Calculated properties

The nearest metal to an H on metal at an O vacancy holding two H (charge +2) in amorphous InGaZnO4 with a low mass density of 4.75 g cm⁻³ was studied in HSE06 ΔSCF on r2SCAN geometries (remark: not checked against measurements; a learned potential made the glass), where its intersite spread in the chemical shift of the Ga 2p photoelectron binding energy (1σ, restricted to the 6 sites where that atom is Ga) equals 0.46 eV.
the SiH4* → SiH3* + H* step on the Si-terminated PtSi(011) slab (axes b < a < c) was studied in harmonic transition-state theory on RPBE//rev-vdW-DF2 (remark: the reactant is unbound in this method, so this means little), where its log10 of the forward rate constant in s⁻¹ at 200 °C equals 6.3, its log10 of the forward rate constant in s⁻¹ at 300 °C equals 7.2 and its log10 of the forward rate constant in s⁻¹ at 400 °C equals 7.8.
(Mg, Si)-codoped GaN in the rocksalt structure (16.7% and 16.7% of cation sites, respectively) (stress-free, Ga32Mg8Si8N48 SQS supercell, one configuration) was studied in r2SCAN (remark: the same calculation in r2SCAN+rVV10 missed its lab check), where its ΔE relative to wurtzite equals 724.6 meV per formula unit.
titanium substituting for zinc at the 180-degree domain wall on (21-30) in wurtzite ZnO (IDB* structure, kink-kink separation 2.5 cells, kink-mediated wall motion using the existing kinks, defect charge state q = +2, areal density 1/(89 Å²) on the wall) was studied in HSE06 on r2SCAN+rVV10 geometries (remark: not checked against measurements; uncorrected for its images' field, which can attract the wall), where its energy of attraction between the defect and the domain wall (negative if they repel) equals 0.147 eV and its absolute domain-to-domain energy difference of the defect equals 0.001 eV.